Calculated properties

| Formula | Symmetry | System | Functional | Mean surface energy [J/m²] | Mean tensile surface stress averaged over directions [N/m] |
|---|---|---|---|---|---|
| TmMnGe | P-62m | (10-10) surface, ending in Tm over Ge | r²SCAN | 1.53 | 0.7 |